First-principles data

1. HfZrSnSe6 (P312), two-dimensional (2D) nanosheet, number of layers: 1: PBE+D3(BJ) formation energy per atom -0.85 eV atom⁻¹
2. Co2AlO4 spinel: r2SCAN (remark: doubtful: it includes the strain energy of another functional's geometry) formation energy per atom -1.96 eV atom⁻¹
3. SnPb3 (P3m1): LDA formation energy per atom 0.26 eV atom⁻¹
4. Li4Mg8Ga3Ag (Pm-3m): PET-MAD-S 1.6 (machine-learned potential) formation energy per atom -0.21 eV atom⁻¹
5. SnGeSi4 (P-1): PBEsol formation energy per atom 0.05 eV atom⁻¹
6. LiTa2S4 (P-3m1), two-dimensional (2D) nanosheet, number of layers: 1: PBE+D3(BJ) formation energy per atom -1.31 eV atom⁻¹
7. BiIn2SbTe6 (Cm): PBE+D3(BJ) formation energy per atom -0.20 eV atom⁻¹
8. WFeCo2P2 (Pmn2_1): PBEsol formation energy per atom -0.57 eV atom⁻¹
9. Cs4Sb3As3 (Cm): LDA (remark: doubtful: it includes the strain energy of another functional's geometry) formation energy per atom -0.36 eV atom⁻¹
10. WTiC2 (R-3m): PET-OMAD-S (machine-learned potential) formation energy per atom -0.51 eV atom⁻¹
11. monoclinic HfO2 (P21/c): MACE-MPA-0 (machine-learned potential) formation energy per atom -3.73 eV atom⁻¹; vs measured: formation enthalpy = -1144.7 kJ/mol, or -3.9547 eV/atom (monoclinic, 298 K)
12. Ga3In2AsSb4 (Cm): PBE (remark: doubtful: it includes the strain energy of another functional's geometry) formation energy per atom -0.17 eV atom⁻¹
13. ordered Hf0.6Zr0.4S2 (C2/m): MACE-MPA-0+D3(BJ) (machine-learned potential) formation energy per atom -1.68 eV atom⁻¹
14. ordered W0.5Mo0.5S2 (Pmma), two-dimensional (2D) nanosheet, number of layers: 1: rev-vdW-DF2 formation energy per atom -0.99 eV atom⁻¹
15. ordered AlSe0.5S0.5 (P-3m1): PBE+D3(BJ) formation energy per atom -0.78 eV atom⁻¹
16. yttrium(III) sulfide (Pbcn): PBEsol formation energy per atom -2.11 eV atom⁻¹; vs measured: Y2S3 (P21/m): formation enthalpy = -1180 kJ/mol (298 K)
17. ordered Sc0.5Al0.5N (R-3m): PBE formation energy per atom -1.49 eV atom⁻¹
18. Ba2SrTi3O9 (P3m1): MACE-MPA-0 (machine-learned potential) formation energy per atom -3.25 eV atom⁻¹
19. TaVN2 (P-6m2): PBE formation energy per atom -1.11 eV atom⁻¹
20. Fe3Ge (Pm-3m): PET-OMat-S (machine-learned potential) formation energy per atom -0.10 eV atom⁻¹
21. TaW3 (Cmmm): rev-vdW-DF2 (remark: doubtful: it includes the strain energy of another functional's geometry) formation energy per atom -0.06 eV atom⁻¹
22. ordered LaMg1.5Cd2.5 (Amm2): PBEsol formation energy per atom -0.18 eV atom⁻¹
23. BaSr3F8 (Pm-3m): PBEsol formation energy per atom -3.94 eV atom⁻¹
24. Ge2Sb2S5 (P-3m1), two-dimensional (2D) nanosheet, number of layers: 1: LDA formation energy per atom -0.34 eV atom⁻¹